DFT results

At the DFT (PBEsol) level, Ti5Pt3Ni2Ge5 (space group C2) (at 10 GPa) shows a calculated bandgap energy of 0.72 eV.
According to HSE06 hybrid DFT, Sn5Ge4Si3 (space group P3m1) has a calculated bandgap energy of 0.00 eV.
According to HSE06 hybrid DFT, BeMgGe2P4 (space group I-4) has a calculated bandgap energy of 1.95 eV.
According to HSE06+D3(BJ), mercury fluoride (HgF) (space group F-43m) has a calculated bandgap energy of 0.00 eV.
At the HISS level, Ni2Ce3B2N3 (space group I4/mmm) (biaxially strained by +0.5% in the (001) plane) shows a calculated bandgap energy of 0.00 eV.
At the HSE06 hybrid DFT level, Mo5Ru2 intermetallic (space group C2/m) shows a calculated bandgap energy of 0.00 eV.
At the r2SCAN+D3(BJ) level, fcc Xe (space group Fm-3m) shows a calculated bandgap energy of 6.94 eV. Measurements on Xe (Fm-3m) find a band gap of 9.33 eV (solid).
At the B1WC level, RhCaO6Br (space group P312) (biaxially strained by +2.4% in the (0001) plane) shows a calculated bandgap energy of 2.23 eV.
According to LDA (VWN), Ta3Hg (space group Pm-3n) has a calculated bandgap energy of 0.00 eV.
At the HISS level, TaPd intermetallic (space group R-3m) shows a calculated bandgap energy of 0.00 eV.
According to GW (G₀W₀@HSE06), InGeS3 (space group C2/m) (under an applied pressure of 1.5 GPa) has a calculated bandgap energy of 2.01 eV.
At the HSE06 hybrid DFT level, In2Al5P6As (space group R3m) (+1.5% biaxial strain in the (11-20) plane, other dimensions held) shows a calculated bandgap energy of 1.96 eV.
According to SOGGA, Ti2Mo2N3 (space group I4/mmm) has a calculated bandgap energy of 0.00 eV.
At the rSCAN level, Pb4CdSe5 (space group R-3m) shows a calculated bandgap energy of 0.74 eV.
At the r2SCAN meta-GGA level, BeZn4Te5 (space group I-4) shows a calculated bandgap energy of 2.22 eV.
According to BEEF-vdW, Ir2AgCu4 intermetallic (space group R3m) has a calculated bandgap energy of 0.00 eV.
At the GW (G₀W₀@r2SCAN) level, Ga3N2P (space group Cmc2_1) shows a calculated bandgap energy of 2.95 eV.
According to HSE06 hybrid DFT, Sr4As2ClBr (space group P-1) (at 1.5 GPa) has a calculated bandgap energy of 1.16 eV.
At the HSE06 hybrid DFT level, Mn5Pt4Au intermetallic (space group P4/mmm) (non-spin-polarized) shows a calculated bandgap energy of 0.00 eV.
According to LDA (VWN), Cu2IrAl3 intermetallic (space group P4/mmm) has a calculated bandgap energy of 0.00 eV.
At the HSE06 hybrid DFT level, Sr5BiPO2 (space group Cm) shows a calculated bandgap energy of 1.66 eV.
At the HSE12 level, HgK2SiSe4 (space group I-42m) shows a calculated bandgap energy of 3.05 eV.
At the HSE06 hybrid DFT level, K2Ge2H4ICl (space group Pm) shows a calculated bandgap energy of 3.10 eV.
According to HSE06+D3(BJ), Zr2TiHfSe2Te6 (space group P1) has a calculated bandgap energy of 0.00 eV.